Simulation summary

LDA predicts that MnCoAgSn in F-43m (+0.8% uniaxial strain along [111]) has a net magnetic moment of 0.97 μB per atom.